Crystal, Space group, Case, Method, Remark, Highest optical phonon frequency at Γ [cm^-1]
titanium orthosilicate, Cmmm, biaxially strained by -1% in the (001) plane, MACE-MPA-0+D3(BJ) (machine-learned potential), without LO-TO splitting, 872